DFT results

α-AlF3, nitrogen on the fluorine site by r2SCAN meta-GGA (remark: this charge state isn't settled) => d_min(N–F), q = +3 1.38 Å, off-center distance of the N dopant, charge state +3 1.33 Å, d_min(N–Al), q = +1 2.23 Å, off-center distance of the N dopant, charge state +1 0.47 Å
sellaite (MgF2), nitrogen on the fluorine site by r2SCAN meta-GGA => d_min(N–F), q = +2 1.48 Å, off-center distance of the N dopant, charge state +2 1.56 Å